Computed values

(101) tetragonal CaWO4 surface in I41/a, slab thickness = 9.5 Å / DFT-PBEsol / E_vac − E_CBM 1.90 eV
orthorhombic Ca3Ag2Zn in Cmmm / DFT (r2SCAN) / density of states N(E) averaged over approximately EF ± 0.4 eV 0.682 states/eV per atom
tetragonal InGa6As7 in I-4m2 / AM05 / calculated maximum bandgap in the neighbourhood of the Fermi energy 0.243 eV / calculated energy separation between the highest filled and lowest empty states 0.243 eV
β-K2SO4-type Ba2SiO4, Nb at the Si position, 1 out of 4 / DFT-PBEsol / net spin magnetization integrated over the cell 1 μB
(100) orthorhombic BeZnS2 surface in Pna21, slab thickness = 6.2 Å / HISS / calculated minimum vertical band gap 4.859 eV
(11-20) trigonal CdZn3S2Te2 surface in P3m1, slab thickness = 4.1 Å / HISS+SOC / E_vac − E_CBM 2.86 eV
tetragonal Ag2HgBr4 in I-42m / DFT (r2SCAN) / cell length a 6.085 angstrom / cell parameter along the c axis 12.15 angstrom
Ag2Al in C2/c, (100) surface, 7.1 Å film / DFT (r2SCAN) / density of states N(E) averaged over approximately EF ± 0.2 eV 0.254 states/eV per atom